At the r²SCAN level, cubic InNi4Zr (F-43m, no. 216) shows a magnetic moment of 0.04 μB/atom. At the r²SCAN level, Ti2VMo6 (C2/m) shows an elastic constant (C11) of 290 GPa, an elastic constant (C12) of 164 GPa, an elastic constant (C13) of 193 GPa, an elastic constant (C22) of 314 GPa, an elastic constant (C23) of 178 GPa and an elastic constant (C33) of 298 GPa. According to r²SCAN, hexagonal FGd3O12Se4 (P63mc, no. 186) has a log moment slope with log volume of 0.01 and a hydrostatic bulk modulus of 53.0 GPa. At the r²SCAN level, monoclinic CrLi3Pu2S6 (C2/m, no. 12) shows an electron mass (along b) of 2.0 m_e and an electron mass (along a) of 2.6 m_e. According to r2SCAN+rVV10, monoclinic BaMnRbS4 (P21/m, no. 11) has a hole mass (normal to the bc plane) of 1.0 m_e, a hole mass (along b) of 1.9 m_e and a hole mass (along c) of 2.9 m_e. At the r²SCAN level, orthorhombic InNi2Sr2 (Cmmm, no. 65) shows a colour CIELAB (L*) of 79, a colour CIELAB (a*) of -1, a colour CIELAB (b*) of 0.00 and a colour CIELAB (C*) of 1. At the r²SCAN level, K3Lu(PO4)2 (P21/m) shows an elastic constant (C46) of 13.0 GPa. According to r2SCAN+rVV10, monoclinic Na2Se6Tb2Zr (C2/m, no. 12) has a nearest neighbours (Zr–Se) of 2.71 Å, a nearest neighbours (Tb–Se) of 2.85 Å and a nearest neighbours (Na–Se) of 2.96 Å. At the r2SCAN+rVV10 level, monoclinic S6Tl2UY2 (C2/m, no. 12) shows a hole mass (along b) of 19 m_e and a hole mass (at 6° from a) of 30 m_e. At the r²SCAN level, Y2VGa6 (P-3m1) shows an elastic constant (C11) of 143 GPa, an elastic constant (C12) of 51.0 GPa, an elastic constant (C13) of 61.1 GPa, an elastic constant (C33) of 148 GPa, an elastic constant (C44) of 52.9 GPa and an elastic constant (C14) of 3.7 GPa. At the r²SCAN level, orthorhombic La2Rh4Zn3 (Cmce, no. 64) shows a reflectance (450 nm) of 53 %, a reflectance (550 nm) of 55 %, a reflectance (633 nm) of 55 % and a reflectance (650 nm) of 55 %. At the r²SCAN level, orthorhombic CaCoN4Ta2 (Cmcm, no. 63) shows a magnetic moment of 0.00 μB/atom. According to r2SCAN+U, triclinic Cr3MnO24P6Te2 (P1, no. 1) has an other spins edge below the valence band top of 0.39 eV and an other spins edge above the conduction band bottom of 0.49 eV. At the r2SCAN+rVV10 level, orthorhombic Cl12ReSe2 (Fdd2, no. 43) shows a field gradient Vzz (Re) of 1.93 ×10²¹ V/m², a field gradient's asymmetry (Re) of 0.44, a quadrupole coupling size (Re) of 90.4 MHz, a highest NQR line (Re) of 26.2 MHz, a field gradient Vzz (Se) of -15.5 ×10²¹ V/m² and a field gradient's asymmetry (Se) of 0.05. At the r²SCAN level, rhombohedral Ca3Ni2Pd7 (R-3m, no. 166) shows a mean Bader charge (Ca) of 1.40 e, a mean Bader charge (Ni) of 0.05 e and a mean Bader charge (Pd) of -0.62 e. According to r²SCAN, monoclinic Al2Zn4Zr3 (C2/m, no. 12) has a mean interband ε2 from 800 to 2500 nm of 24. According to r2SCAN+rVV10, Rb2Sc2Sb2S (I4/mmm) has a reflectance (450 nm) of 41 %, a reflectance (550 nm) of 36 %, a reflectance (633 nm) of 30 % and a reflectance (650 nm) of 30 %. According to r²SCAN, Eu-151 Moessbauer spectrometry of tetragonal AsEuGeRu2 (I4mm, no. 107) has an isomer shift against EuF3 (Eu) of -8.1 mm/s, a quadrupole coupling (Eu) of -17.90 mm/s, a field gradient Vzz (Eu) of -14.2 ×10²¹ V/m² and a field gradient's asymmetry (Eu) of 0.00. According to r²SCAN, Fe5CoGe6 (P2/m) has a magnetic moment of 0.00 μB/atom. At the r2SCAN+U+rVV10 level, monoclinic Br8Hg2V3 (C2/m, no. 12) shows a plasma frequency of 0.38 eV, a rms Fermi velocity of 0.81 ×10⁵ m/s, a resistivity times mean free path of 315 ×10⁻¹⁶ Ω m², a lowest plasma frequency of 0.21 eV, a highest plasma frequency of 0.49 eV and a resistivity times mean free path along best axis of 233 ×10⁻¹⁶ Ω m². According to r²SCAN, rhombohedral Ca2LuO6Sb (R-3, no. 148) has a r2SCAN gap without the coupling of 4.42 eV. At the r2SCAN+rVV10 level, triclinic C14H14N2O2S2 (P-1, no. 2) shows an electron density of states mass of 7.0 m_e, an effective density of conduction states at 300 K of 4.7e+20 per cm³, a distance to the next conduction band of 0.03 eV, a hole mass of 7.3 m_e, a hole density of states mass of 9.7 m_e and an effective density of valence states at 300 K of 7.6e+20 per cm³. At the r²SCAN level, CsP4N7 (Pnma) shows a mean Bader basin volume (Cs) of 28.8 Å³, a mean Bader basin volume (P) of 3.4 Å³ and a mean Bader basin volume (N) of 15.0 Å³. At the r2SCAN+rVV10 level, orthorhombic C10H7ClO (Pna21, no. 33) shows a quadrupole coupling size (Cl) of 68.5 MHz and a highest NQR line (Cl) of 34.3 MHz. According to r²SCAN, Au4InBi (Cmcm) has a width of hyperbolic range of 0.00 eV and a mean interband ε2 from 800 to 2500 nm of 67. According to r²SCAN, orthorhombic PuRuSi (Pnma, no. 62) has a volume of 17.8 Å³/atom. According to r2SCAN+rVV10, PSe (P21/c) has an elastic constant (C46) of 0.5 GPa. According to r²SCAN, orthorhombic NO2SrTa (Pmc21, no. 26) has a bulk over shear modulus of 1.71, a longitudinal sound speed of 6.11 km/s, a transverse sound speed of 3.50 km/s, a mean sound speed of 3.89 km/s, a Debye temperature of 489 K and a minimum lattice thermal conductivity of 1.3 W/(m K). At the r²SCAN level, tetragonal Pd4PtZn5 (P4/mmm, no. 123) shows a states at the Fermi level of 0.20 per eV per atom. At the r²SCAN level, tetragonal AlRu5Si2Y2 (P4/mbm, no. 127) shows an absorption of a small sphere in water (400 to 700 nm) of 12 μm²/μm³ and an absorption of a small sphere in water (700 to 1350 nm) of 7.8 μm²/μm³. According to r²SCAN, the 119Sn Mössbauer spectrum of TbAuSn (P63mc) has an isomer shift against CaSnO3 or SnO2 (Sn) of 1.70 mm/s, a quadrupole splitting (Sn) of -0.72 mm/s, a field gradient Vzz (Sn) of 8.69 ×10²¹ V/m² and a field gradient's asymmetry (Sn) of 0.00. According to HSE06, Ba4InNbO8 (Cmmm) has a calculated least direct gap of 4.74 eV and a calculated band gap with spin-orbit coupling of 4.60 eV.